hexagonal PtLaP in P6_3/mmc, No. 194 by PBEsol (remark: without LO-TO splitting) → top zone-centre optical mode 287 1/cm
Ti2Pt2Ni2InAl in P-4m2 by MACE-MPA-0 (machine-learned potential) (remark: without LO-TO splitting) → top zone-centre optical mode 316 1/cm
tetragonal In4TaHf in P4/mmm, No. 123, +1% (001) biaxial strain by PBEsol (remark: without LO-TO splitting) → top zone-centre optical mode 170 1/cm
tetragonal ReK2RbO4 in I-4, No. 82, external pressure of 10 GPa by r2SCAN (remark: without LO-TO splitting) → top zone-centre optical mode 905 1/cm
trigonal Ti3S4Te2 in P3m1, No. 156 by r2SCAN+D3(BJ) (remark: without LO-TO splitting) → top zone-centre optical mode 377 1/cm
monoclinic SrGeNb2O8 in C2/m, No. 12 by CHGNet 0.3.0 (machine-learned potential) (remark: without LO-TO splitting) → top zone-centre optical mode 864 1/cm
AgCaCoH6 in F-43m by PBEsol (remark: without LO-TO splitting) → top zone-centre optical mode 1837 1/cm
hexagonal MoMgN2 in P6_3/mmc, No. 194, +2% axial strain along [0001] at fixed cross-section by r2SCAN (remark: without LO-TO splitting) → top zone-centre optical mode 774 1/cm
orthorhombic ordered Zn0.25Hg0.75Te in Amm2, No. 38 by r2SCAN (remark: without LO-TO splitting) → top zone-centre optical mode 163 1/cm
cubic GaRu3 in Fm-3m, No. 225 by LDA (remark: without LO-TO splitting) → top zone-centre optical mode 215 1/cm
rhombohedral GaCa2IO6 in R3, No. 146 by SevenNet-0 (machine-learned potential) (remark: without LO-TO splitting) → top zone-centre optical mode 679 1/cm
cubic SnAgLaSr in F-43m, No. 216 by PBEsol (remark: without LO-TO splitting) → top zone-centre optical mode 128 1/cm
CdBe3S3Se in Pmm2 by MACE-MPA-0 (machine-learned potential) (remark: without LO-TO splitting) → top zone-centre optical mode 570 1/cm
tetragonal RhLaAs in I4_1md, No. 109, -2.25% (001) biaxial strain by PET-OMat-S (machine-learned potential) (remark: without LO-TO splitting) → top zone-centre optical mode 225 1/cm
ScHfMo4 in F-43m, at 2.5 GPa by HISS (remark: without LO-TO splitting) → top zone-centre optical mode 324 1/cm
trigonal Mn2LaSb2 in P-3m1, No. 164 by r2SCAN (remark: without LO-TO splitting) → top zone-centre optical mode 191 1/cm
orthorhombic PtTa in Cmcm, No. 63 by HSE12s (remark: without LO-TO splitting) → top zone-centre optical mode 192 1/cm
tetragonal RbBrF in I4/mmm, No. 139, constrained to the RbIF lattice by PBEsol (remark: without LO-TO splitting) → top zone-centre optical mode 256 1/cm
tetragonal CaCsP in P4/nmm, No. 129, +0.5% (001) biaxial strain by r2SCAN (remark: without LO-TO splitting) → top zone-centre optical mode 241 1/cm
orthorhombic Au2K in Imma, No. 74 by HISS (remark: without LO-TO splitting) → top zone-centre optical mode 139 1/cm
hexagonal Mn3Ir3CrV in P-6m2, No. 187 by HSE06 (remark: doubtful: a missing or small moment may come from starting with too little spin, or none; without LO-TO splitting) → top zone-centre optical mode 269 1/cm
Na2CaHfTe4 in P2/m by LDA (remark: without LO-TO splitting) → top zone-centre optical mode 216 1/cm
hexagonal NiRu3Mo2 in P-6m2, No. 187 by SevenNet-l3i5 (machine-learned potential) (remark: without LO-TO splitting) → top zone-centre optical mode 235 1/cm
tetragonal NiBaPF in P4/nmm, No. 129, (001) in-plane biaxial strain of +1.6%, no out-of-plane cell relaxation by PBEsol (remark: without LO-TO splitting) → top zone-centre optical mode 321 1/cm